Calculated properties

According to LDA, germanium incorporated on the gallium sublattice (site 6 of 6) in AlAs₅Ga₆P₂ in #8 (site fraction 1/12) (remark: doubtful: it includes the strain energy of another functional's geometry) has a ΔE_sub of 1.4 eV.

At the r2SCAN level, Te substituting for As (next to 3 Ga and 1 In) in InGa2PAs2 in Cm (1 in 12) (remark: doubtful) shows a ΔE_sub of 1.1 eV.